Simulation summary

Task: estimate the DFT-r2SCAN result for Sr₂CrPaS₆ [P2₁/c].
Answer: Sr a-axis RMS displacement at 298 K 0.114 Å, √⟨u_b²⟩ of Sr at 298 K 0.105 Å, root mean square atomic displacement (Sr, ∥ c, 298 K) 0.113 Å, Cr a-axis RMS displacement at 298 K 0.079 Å, √⟨u_b²⟩ of Cr at 298 K 0.077 Å and root mean square atomic displacement (Cr, ∥ c, 298 K) 0.077 Å

Task: estimate the DFT-r2SCAN result for CsCl-type RuSi [Pm-3m] (at 600 K).
Answer: size of cubic forces relative to harmonic forces in per cent for classical thermal motion 21, percentage of the inverse lifetime of heat-carrying phonons due to four-phonon collisions 11 and coherences' conductivity κ_C as a percentage of total lattice thermal conductivity 2